When CaYPd6Au4 (Immm) is calculated with PBEsol (remark: doubtful: the cell and its end members may not have kept one structure), the formation energy referenced to the P6/mmm phases of CaPd3Au2 and YPd3Au2 is -2.364 meV per atom.